Simulation summary

HSE06 hybrid DFT predicts that Cu on Hf's site in HfO2 (space group P42/nmc) (remark: this charge state isn't settled) has a nearest-neighbor Cu-O distance (charge state -3) of 2.18 Å and an off-center displacement of Cu (charge state -3) of 0.06 Å.